Calculated properties

According to HSE06, S-site Si in stibnite Sb2S3 (on the 4c site with 3 Sb neighbours at a mean 2.75 Å) has a nearest-neighbor Si-S distance (charge state +4) of 2.14 Å, a magnitude of the Si displacement from its lattice site for defect charge +4 of 2.36 Å, a nearest-neighbor Si-S distance (charge state 0) of 2.25 Å, a magnitude of the Si displacement from its lattice site for defect charge 0 of 0.66 Å, a nearest-neighbor Si-Sb distance (charge state -2) of 2.64 Å and a magnitude of the Si displacement from its lattice site for defect charge -2 of 0.24 Å.